formula & symmetry & system & functional & remark & density of electronic states g(E) within roughly 0.4 eV on either side of the Fermi level [states/eV per atom] \\
\hline
SnGe9 & R3m & Al substituting for Sn, 1 in 4 & vdW-DF-cx & - & 0.080 \\
Si2GeSn & R3m & Mg substituting for Sn, 1 in 7 & DFT (r2SCAN) & - & 0.142 \\
triclinic Hf$_2$CN & P-1, no. 2 & - & DFT (PBE) & - & 0.226 \\
monoclinic AlAg & Pm, no. 6 & under +1.5% of biaxial strain in the (001) plane & r2SCAN+D4 & doubtful: the k-mesh, or the interpolation on it, may be too coarse & 0.291 \\
Ge2SiC & Pmn21 & neutral C vacancy, 32-atom cell & DFT (r2SCAN) & - & 0.262 \\
monoclinic Ni$_3$CoGe$_2$Si$_2$ & Pm, no. 6 & substitutional Ga impurity at the Ge site (6-fold site), 12.5% Ga & DFT (PBEsol) & - & 0.309 \\
NbMoN2 & P-6m2 & - & DFT (r2SCAN) & - & 0.397 \\
monoclinic Al$_3$GaAs$_4$ & C2/m, no. 12 & under -1.2% of biaxial strain in the (11-20) plane & PBEsol+D3(BJ) & - & 0.284 \\
cubic CdAg$_2$Li & Fm-3m, no. 225 & - & LAK & - & 0.287 \\
hexagonal Ti$_5$Ge$_3$ & P6$_3$/mcm, no. 193 & neutral C interstitial, 32-atom cell & PW91 & - & 0.694 \\
trigonal Zr$_2$SSe$_2$Te & P3m1, no. 156 & - & DFT (r2SCAN) & - & 0.320 \\
tetragonal Hf$_5$CN$_4$ & I4/m, no. 87 & neutral C-on-N antisite, 30-atom cell & DFT (PBEsol) & - & 0.249 \\